We ran PBEsol ΔSCF on r²SCAN+rVV10 geometries on a surface Zr atom (bonded to 6 O and H, and to N of the adsorbate; 1.3 Å below the adsorbate-free surface's top heavy atom) beside the adsorbed product of the step SiMe3(NMe2) → SiMe3* + NMe2* on clean monoclinic ZrO2(-111) surface (adsorbed at an areal density of 0.75/nm²) (remark: its lab check passed, but had no case like this; its calibration, in a metal, may not carry over; the product may have lower forms; less sure for a transition metal in a compound) and found that its Zr 3d5/2 core-electron binding energy (CEBE) from the adsorbate-free substrate's vacuum level on a scale anchored to one measured line is 186.27 eV. We ran r²SCAN ΔSCF on r²SCAN+rVV10 geometries on a Zr atom (in C6H18N3Zr; bonded to 3 N, and to 3 O of the surface) of reacted ZrCp(NMe2)3 (split into C6H18N3Zr (on Al and O) and C5H5 (on Al)) on bare (0001) surface of α-Al2O3 (adsorbed at an areal density of 0.73/nm²) (remark: its lab check passed, but had no case like this; its calibration, in a metal, may not carry over; other products may be lower; less sure, as electrons probably drifted into a level that the hole pulls down; less sure for a transition metal in a compound) and found that its Zr 3d5/2 core-electron binding energy (CEBE) from the adsorbate-free substrate's vacuum level on a scale anchored to one measured line is 186.77 eV. We ran r²SCAN ΔSCF on r²SCAN+rVV10 geometries on a Zr atom (in C8H26N4Zr; bonded to 4 N, and to 2 O of the surface) of reacted Zr(NMe2)4 (turned into C8H26N4Zr (with H2 from the slab, on O)) on α-cristobalite SiO2(101) with 4.9 single silanols per nm² (coverage 0.61 per nm²) (remark: its lab check passed, but had no case like this; its calibration, in a metal, may not carry over; other products may be lower; less sure for a transition metal in a compound) and found that its Zr 3d5/2 core-electron binding energy (CEBE) from the adsorbate-free substrate's vacuum level on a scale anchored to one measured line is 186.94 eV. When a surface Zr atom (bonded to 5 N; 0.1 Å below the surface's top heavy atom; one of 13 alike) of clean ZrN(100) is calculated with RPBE ΔSCF on r²SCAN+rVV10 geometries (remark: its lab check passed, but had no case like this; its calibration, in a metal, may not carry over), the Zr 3d5/2 XPS peak position on a Fermi-referenced binding-energy scale calibrated with one measured line is 179.78 eV.